{"formula": "Aurivillius-phase SrBi2Ta2O9", "sg": "Cmc21", "case": "substitutional Pt impurity at the Ta site", "xc": "DFT-HSE06", "remark": "spin-orbit coupling matters here, and is left out; less sure for a partly filled d or f shell; a lower state may be missing; the host's gap is unsure", "(-/3-) thermodynamic transition level above the valence band edge [eV]": 3.30, "(-/3-) thermodynamic transition level below the conduction band edge [eV]": 0.46}
{"formula": "low quartz (SiO2)", "case": "substitutional Ga impurity at the Si site complexed with a substitutional As impurity at the Si site, lowest-energy configuration for each charge state", "xc": "HSEsol", "remark": "not checked against measurements", "(+/0) thermodynamic transition level above the valence band edge [eV]": 0.44, "pressure coefficient of ε(+1/0) − E_V [meV/GPa]": 22, "rate of change with pressure of E_C − E_T for the (+1/0) level [meV/GPa]": 82}
{"formula": "Cr adsorbed on a freestanding phosphorene monolayer", "xc": "r²SCAN+rVV10", "remark": "the same atoms are lower as another defect; such values missed their lab check", "(+/0) thermodynamic transition level above the valence band edge [eV]": 0.44, "(+/0) thermodynamic transition level below the conduction band edge [eV]": 0.59, "ε(+1/0) vs. vacuum [eV]": -4.76}
{"formula": "rhombohedral LaAlO3", "case": "substitutional Ni impurity at the Al site, spin state with total moment 1 μB for defect charge 0 and 2 μB for defect charge -1", "xc": "DFT-r2SCAN", "remark": "this method missed its lab check", "(0/-) thermodynamic transition level above the valence band edge [eV]": 1.27, "(0/-) thermodynamic transition level below the conduction band edge [eV]": 3.12}
{"formula": "4H-SiC", "case": "H interstitial complexed with antisite Si on the C sublattice, lowest-energy configuration for each charge state", "xc": "DFT-HSE06", "remark": "not checked against measurements", "(+/-) thermodynamic transition level above the valence band edge [eV]": 1.84, "pressure coefficient of ε(+1/-1) − E_V [meV/GPa]": 8, "rate of change with pressure of E_C − E_T for the (+1/-1) level [meV/GPa]": -6}
{"formula": "ζ-Nb2O5", "case": "Cr interstitial", "xc": "DFT-HSE06", "remark": "a lower state may be missing; less sure for a partly filled d or f shell; an unsure finite-size correction; the host's gap is unsure; this method missed its lab check", "(6+/5+) thermodynamic transition level above the valence band edge [eV]": 0.39, "(6+/5+) thermodynamic transition level below the conduction band edge [eV]": 3.69}
{"formula": "ordered Hf0.5Zr0.5O2", "sg": "Pc", "case": "substitutional Ti impurity at the Hf site complexed with a substitutional C impurity at the O site, ordered phase of the alloy, minimum-energy defect configuration at each q", "xc": "DFT-HSE06", "remark": "its two charges lie on unlike sites or axes; not checked against measurements", "(2+/2-) thermodynamic transition level above the valence band edge [eV]": 3.32, "pressure coefficient of ε(+2/-2) − E_V [meV/GPa]": 6, "rate of change with pressure of E_C − E_T for the (+2/-2) level [meV/GPa]": 4}
{"formula": "wurtzite AlN", "sg": "P63mc", "case": "substitutional W impurity at the Al site, spin state with total moment 2 μB for defect charge +1 and 3 μB for defect charge 0", "xc": "DD-r²SCAN", "remark": "the spin is unsure", "(+/0) thermodynamic transition level above the valence band edge [eV]": 4.52, "(+/0) thermodynamic transition level below the conduction band edge [eV]": 2.13}
{"formula": "interstitial Ru inside the layer in free-standing monolayer 2H-MoS2", "xc": "rev-vdW-DF2", "remark": "the same atoms are lower as another defect; such values missed their lab check", "(+/0) thermodynamic transition level above the valence band edge [eV]": 0.17, "(+/0) thermodynamic transition level below the conduction band edge [eV]": 1.55, "ε(+1/0) vs. vacuum [eV]": -5.99, "(0/-) thermodynamic transition level above the valence band edge [eV]": 2.08, "(0/-) thermodynamic transition level below the conduction band edge [eV]": -0.35, "ε(0/-1) vs. vacuum [eV]": -4.08}
{"formula": "hawleyite (CdS)", "case": "substitutional K impurity at the Cd site", "xc": "DD-RSH-CAM", "remark": "this method missed its lab check", "(2+/+) thermodynamic transition level above the valence band edge [eV]": 0.43, "(2+/+) thermodynamic transition level below the conduction band edge [eV]": 2.25, "(+/-) thermodynamic transition level above the valence band edge [eV]": 0.84, "(+/-) thermodynamic transition level below the conduction band edge [eV]": 1.84}
{"formula": "Ge4SeS3", "sg": "P-1", "case": "In on Ge's site, an ordered alloy, on the 2i site with 3 S neighbours at a mean 2.44 Å", "xc": "DFT-HSE06", "remark": "a charge may not be stable; not checked against measurements", "(+/0) thermodynamic transition level above the valence band edge [eV]": 0.48, "(+/0) thermodynamic transition level below the conduction band edge [eV]": 1.15, "(0/-) thermodynamic transition level above the valence band edge [eV]": 0.63, "(0/-) thermodynamic transition level below the conduction band edge [eV]": 1.01}
{"formula": "alpha-Al2O3", "sg": "R-3c", "case": "Re on Al's site, net spin 1 μB at charge -1 and 0 μB at charge -2", "xc": "HISS", "remark": "this method missed its lab check", "(-/2-) thermodynamic transition level above the valence band edge [eV]": 7.95, "(-/2-) thermodynamic transition level below the conduction band edge [eV]": 1.49}
{"formula": "CaF2", "sg": "Fm-3m", "case": "La on Ca's site next to interstitial F, in its lowest form at each charge", "xc": "DD-r²SCAN", "remark": "not checked against measurements", "(+/0) thermodynamic transition level above the valence band edge [eV]": 3.30, "pressure coefficient of ε(+1/0) − E_V [meV/GPa]": -14, "rate of change with pressure of E_C − E_T for the (+1/0) level [meV/GPa]": 85}
{"formula": "cubic Sc2O3", "case": "substitutional Se impurity at the O site", "xc": "r²SCAN with HSE06 band edges", "remark": "a charge may not be stable; the host's gap may be too narrow", "(2+/0) thermodynamic transition level above the valence band edge [eV]": 2.11, "(2+/0) thermodynamic transition level below the conduction band edge [eV]": 3.58}
{"formula": "Ge4Se3S", "sg": "P-1", "case": "H on S's site, an ordered alloy", "xc": "DFT-HSE06", "remark": "this method missed its lab check", "(+/-) thermodynamic transition level above the valence band edge [eV]": 0.82, "(+/-) thermodynamic transition level below the conduction band edge [eV]": 0.65}
{"formula": "hexagonal GaN", "case": "substitutional Zn impurity at the Ga site complexed with a substitutional Cd impurity at the Ga site, spin state with total moment 2 μB for defect charge 0 and 1 μB for defect charge -1", "xc": "DFT-HSE06", "(0/-) thermodynamic transition level above the valence band edge [eV]": 0.36, "(0/-) thermodynamic transition level below the conduction band edge [eV]": 2.85}